Calculated properties

Crystal; Space group; Theory; Width of the fully spin-polarized energy window below the VBM [eV]; Conduction band edge splitting ΔE_c between spin channels [eV]
CrP4O11; P21/c; r2SCAN+U; 3.78; 0.37
CaU3Ti8O24; P-1; r2SCAN+U; 1.89; 0.37
Rb2KGdI6; C2; r2SCAN+rVV10; 0.07; 0.89
Tl2CuVCl6; P-3m1; r2SCAN+U+rVV10; 0.11; 1.36